First-principles data

Task: estimate the PBEsol (partly with r2SCAN force constants) + T-matrix and Boltzmann transport result for interstitial B in wurtzite GaN in P63mc (charge +1, no free-carrier scattering, 1e20 defects/cm³, averaged over directions) (remark: the same calculation in r2SCAN missed its lab check on dopants that give free carriers; the defect's scattering is probably a little low).
Answer: lattice contribution to thermal conductivity at 300 K including boundary scattering with L_b = 20 nm 15.3 W/m·K, lattice contribution to thermal conductivity at 300 K including boundary scattering with L_b = 100 nm 32.7 W/m·K and lattice contribution to thermal conductivity at 300 K including boundary scattering with L_b = 1000 nm 61.4 W/m·K

Task: estimate the r2SCAN + Landauer transport result for substitutional P on the Co sublattice at the Σ3 (112)[1-10] symmetric tilt boundary in fluorite CoSi2 (0.96 solute atoms/nm²) (remark: this method missed its lab check on pure metals' clean boundaries; may not be converged).
Answer: increase in resistance-area product over the clean boundary -0.32 fΩ m², resistance-area product 1.38 fΩ m², mean electron reflection probability 52.9 % and Landauer–Büttiker conductance per unit area 0.3823 ×10¹⁵ S/m²

Q: What does PBEsol ΔSCF on r2SCAN geometries give for a S–Sn defect pair (S_O–Sn_Hf) in monoclinic HfO2 in P2_1/c (charge -2, on the O site with 3 Hf at 2.04 to 2.14 Å, atom: Sn with 6 O at 2.15 to 2.69 Å and 1 S at 2.65 Å, part of the defect) (remark: such values missed their lab check, which had only other elements)?
A: The Sn 3d core-level shift with respect to Sn_Hf in the 0 charge state is -2.08 eV.

Q: What does HSE06 on r2SCAN geometries give for an O atom (bonded to 1 In and 3 Zn; 3.46 Å from the defect) at interstitial H (charge +1; as a hydroxyl; nearest metals Zn at 2.4 Å, Zn at 2.5 Å, Zn at 2.5 Å, In at 2.6 Å and Zn at 2.6 Å) in indium zinc oxide (amorphous, 1 In per 2 Zn) (remark: such values missed their lab check; a learned potential made the glass)?
A: The nuclear quadrupole coupling constant C_Q of ¹⁷O is -2.43 MHz.